Computed values

[HSE] GaIn2PAs2 (No. 1), neutral Ga vacancy, 36-atom supercell, elemental reference states (remark: doubtful: it includes the strain energy of another functional's geometry): formation energy E_f = 4.64 eV